Within SevenNet-l3i5 (machine-learned potential), SnRuSr2O6 (space group C2/m, #12) (ε_[100] = +0.5%, uniaxial) is found to have a strain energy Es of 0.153 meV atom⁻¹ and a uniaxial normal stress (compression negative) of 0.745 GPa.